Simulation summary

Ni₉PdAl₂ [P4/mmm] by r²SCAN -> bare conduction-electron plasma energy Ep 4.42 eV, minimum unscreened plasma energy over polarizations 3.94 eV, localised surface plasmon Q factor (−ε1/ε2) for 633 nm light 0.50, solar energy absorption of an opaque layer 31 %, luminous transmittance of a 10 nm thick film 22 %, width of the hyperbolic region 0.00 eV
PdPtCuSb [F4̄3m] by r²SCAN -> abs. cross section per particle volume (small sphere in water, 400–700 nm) 19 μm²/μm³, abs. cross section per particle volume (small sphere in water, 700–1350 nm) 8.0 μm²/μm³
Mg₄NiRh [I422] by r²SCAN -> imaginary part of the interband dielectric function at 3 eV 13, imaginary part of the interband dielectric function at 5 eV 3.7
CsCu₃Zn₂V₂O₁₀Cl [C2] by HSE -> theoretical lowest direct bandgap 3.37 eV
La₃Au₇Ge₄ [C2/m] by r²SCAN -> C44 34.4 GPa, C55 27.4 GPa, C66 27.1 GPa, C15 -4.9 GPa, C25 -9.4 GPa, C35 8.3 GPa
Gd3CoGe2 [Pnma] by r²SCAN -> magnetization 1.78 T, spin polarization at the Fermi level 82 %
Ho4Si2O7S3 [I41/amd] by r²SCAN -> electric field gradient Vzz at Si 2.75 ×10²¹ V/m², quadrupole asymmetry parameter for silicon 0.96
Ti₂Rh₂Sn [P4/mbm] by r²SCAN -> electric field gradient Vzz at Sn 8.86 ×10²¹ V/m², quadrupole asymmetry parameter for tin 0.00
Ba₂CeAg₂S₅ [C2/m] by r2SCAN+rVV10 shifted to the HSE06 gap -> long-wavelength refractive index 2.50, ε∞ 6.25, index of refraction n for 589 nm light 2.79, optical birefringence (λ → ∞) 0.133, birefringence value (Δn) at λ = 589 nm 0.279, direct absorption edge (α = 1 μm⁻¹) 1.88 eV
Ca₂Ag₂Zn₁₅ [R3̄m] by r²SCAN -> shear modulus of elasticity 43.2 GPa, elastic modulus (E) 110 GPa, Poisson ratio 0.27, volumetric mass density 6.92 g/cc, bulk modulus −V(∂P/∂V) 81.3 GPa, universal anisotropy factor AU 0.18
La5PdIn4 [P4/mmm] by r²SCAN -> bare conduction-electron plasma energy Ep 3.41 eV, minimum unscreened plasma energy over polarizations 2.79 eV, lowest volume plasmon energy Ep 11.27 eV, localised surface plasmon Q factor (−ε1/ε2) for 633 nm light 0.14, solar energy absorption of an opaque layer 41 %, luminous transmittance of a 10 nm thick film 23 %
Ba2SnTe2F2 [P-4m2] by r2SCAN+rVV10 -> ΔEf -2.42 eV atom⁻¹
Sr₂Pd₄CuSi₃ [P4̄m2] by r²SCAN -> imaginary part of the interband dielectric function at 0.5 eV 75, imaginary part of the interband dielectric function at 0.75 eV 48, imaginary part of the interband dielectric function at 1 eV 28, imaginary part of the interband dielectric function at 1.25 eV 19, imaginary part of the interband dielectric function at 1.5 eV 14, imaginary part of the interband dielectric function at 2 eV 9.5
PaCuGe [P6̄m2] by r²SCAN -> real part of the dielectric function at 633 nm -0.22, dielectric loss factor ε″ at 633 nm wavelength 28
ScSi₂ [I4₁/amd] by r²SCAN -> real part of the dielectric function at 633 nm 1.8, dielectric loss factor ε″ at 633 nm wavelength 21
Sr₅In₄Bi₅ [P4nc] by r2SCAN+rVV10 -> volume 33.2 Å³ per atom
Y₅W₂C₇ [Cmmm] by r²SCAN -> volume 14.6 Å³ per atom
LiCaSn [P6̄m2] by r²SCAN -> N_3d(EF) of Ca in states/(eV·Ca atom) 0.29, N_5s(EF) of Sn in states/(eV·Sn atom) 0.007, N_5p(EF) of Sn in states/(eV·Sn atom) 0.67
Li3OsO4 [P2/c] by r²SCAN -> effective mass of electrons at an angle of 9° to [101̄] 8.6 m_e, electron effective mass me* along the b direction 11 m_e, effective mass of electrons at an angle of 9° to [101] 15 m_e
YMg₂Pd [Cmcm] by r²SCAN -> ΔEf -0.53 eV atom⁻¹
LaCeH₂S₂ [P6̄m2] by r²SCAN -> net magnetization 0.17 μB/atom
LiPaN₂ [I4₁/amd] by r²SCAN -> ΔEf -1.61 eV atom⁻¹
NiGe(BO3)2 [R-3] by r2SCAN+U -> energy above the convex hull 0.0 meV/atom, volumetric mass density 4.82 g/cc
Y₂AuC [P6₃/mmc] by r²SCAN -> bare conduction-electron plasma energy Ep 2.71 eV, minimum unscreened plasma energy over polarizations 2.19 eV, lowest volume plasmon energy Ep 1.13 eV, extent of the optically clear region above the plasmon energy 0.00 eV, solar energy absorption of an opaque layer 53 %, luminous transmittance of a 10 nm thick film 23 %